r2SCAN gives BiSrF<sub>5</sub> (C2/c) (remark: has imaginary modes) a high-frequency dielectric constant of 2.82, an optical refractive index of 1.68, a birefringence Δn of 0.023, a below-gap reflectance of 0.064, an electronic polarizability of 9.11 Å³ per formula unit and a highest polar LO phonon frequency of 444 1/cm.
r²SCAN+U and PBEsol+U gives cobalt orthogermanate (Co<sub>2</sub>GeO<sub>4</sub>) (R-3m) a high-frequency dielectric constant of 5.04, an ionic permittivity of 5.32, an optical refractive index of 2.24, a birefringence Δn of 0.008, a below-gap reflectance of 0.147 and an electronic polarizability of 9.91 Å³ per formula unit.
r2SCAN gives CaBaB<sub>2</sub>O<sub>5</sub> (P2<sub>1</sub>/c) (remark: has imaginary modes) a high-frequency dielectric constant of 2.83, an optical refractive index of 1.68, a birefringence Δn of 0.075, a below-gap reflectance of 0.065, an electronic polarizability of 11.2 Å³ per formula unit and a highest polar LO phonon frequency of 1471 1/cm.
HSE06 predicts that TbNaS<sub>2</sub> (R-3m) has a high-frequency dielectric constant of 4.68, an optical refractive index of 2.16, a birefringence Δn of 0.247, a below-gap reflectance of 0.135 and an electronic polarizability of 12.0 Å³ per formula unit.
r2SCAN predicts that PdRb<sub>2</sub>CsF<sub>5</sub> (P4/mbm) has a high-frequency dielectric constant of 2.38, an ionic permittivity of 6.39, an optical refractive index of 1.54, a birefringence Δn of 0.018, a below-gap reflectance of 0.045 and an electronic polarizability of 13.7 Å³ per formula unit.
HSE06 gives BeNaAs (P6<sub>3</sub>/mmc) a high-frequency dielectric constant of 7.07, an optical refractive index of 2.66, a birefringence Δn of 0.398, a below-gap reflectance of 0.205 and an electronic polarizability of 8.94 Å³ per formula unit.
r²SCAN and r²SCAN+rVV10 gives In<sub>2</sub>Ba<sub>3</sub>P<sub>4</sub> (C2/c) a high-frequency dielectric constant of 8.46, an ionic permittivity of 9.70, an optical refractive index of 2.91, a birefringence Δn of 0.225, a below-gap reflectance of 0.238 and an electronic polarizability of 45.8 Å³ per formula unit.
r²SCAN and HSE06 predicts that olivine Mn<sub>2</sub>GeS<sub>4</sub> has a high-frequency dielectric constant of 5.98, an ionic permittivity of 6.32, an optical refractive index of 2.45, a birefringence Δn of 0.158, a below-gap reflectance of 0.176 and an electronic polarizability of 21.1 Å³ per formula unit.
r²SCAN and r²SCAN+rVV10 predicts that Sb<sub>2</sub>O<sub>5</sub>C (Cm) has a high-frequency dielectric constant of 4.12, an ionic permittivity of 8.69, an optical refractive index of 2.03, a birefringence Δn of 0.167, a below-gap reflectance of 0.116 and an electronic polarizability of 13.7 Å³ per formula unit.
HSE06 predicts that CuCaSrO<sub>3</sub> (C2/m) has a high-frequency dielectric constant of 4.19, an optical refractive index of 2.05, a birefringence Δn of 0.314, a below-gap reflectance of 0.118 and an electronic polarizability of 9.90 Å³ per formula unit.
r²SCAN+U+rVV10 and HSE06 predicts that InMnF<sub>3</sub> (P-1) has a high-frequency dielectric constant of 3.86, an ionic permittivity of 9.45, an optical refractive index of 1.96, a birefringence Δn of 0.497, a below-gap reflectance of 0.106 and an electronic polarizability of 9.35 Å³ per formula unit.
r2SCAN predicts that Sr2BN2F (Pnma) has a high-frequency dielectric constant of 3.38, an ionic permittivity of 6.39, an optical refractive index of 1.84, a birefringence Δn of 0.136, a below-gap reflectance of 0.087 and an electronic polarizability of 10.4 Å³ per formula unit.
HSE06 predicts that InCuSrS<sub>3</sub> (P2<sub>1</sub>/m) has a high-frequency dielectric constant of 5.93, an optical refractive index of 2.44, a birefringence Δn of 0.267, a below-gap reflectance of 0.175 and an electronic polarizability of 19.4 Å³ per formula unit.
HSE06 predicts that TiTl<sub>2</sub>Ge<sub>3</sub>O<sub>9</sub> (P6<sub>3</sub>/m) has a high-frequency dielectric constant of 3.96, an optical refractive index of 1.99, a birefringence Δn of 0.027, a below-gap reflectance of 0.110 and an electronic polarizability of 26.0 Å³ per formula unit.
r2SCAN gives ZnSr<sub>2</sub>O<sub>3</sub> (Immm) (remark: has imaginary modes) a high-frequency dielectric constant of 4.03, an optical refractive index of 2.01, a birefringence Δn of 0.128, a below-gap reflectance of 0.112, an electronic polarizability of 10.7 Å³ per formula unit and a highest polar LO phonon frequency of 593 1/cm.
HSE06 gives BeZnSi<sub>2</sub>N<sub>4</sub> (I-4) a high-frequency dielectric constant of 4.49, an optical refractive index of 2.12, a birefringence Δn of 0.001, a below-gap reflectance of 0.129 and an electronic polarizability of 9.52 Å³ per formula unit.